Computed values

B3LYP-D4/C-PCM with no outer waters gives aqueous-phase [WF2(OH)2(H2O)2] (distorted octahedron, S = 1) a shortest bonded W–F distance of 1.981 Å, a maximum W–F bond length of 2.002 Å, a shortest bond distance r(W–OH) of 1.931 Å, a maximum W–OH bond distance of 1.952 Å, a shortest bond distance between tungsten and an aqua ligand of 2.194 Å and a longest W–water bond distance of 2.275 Å.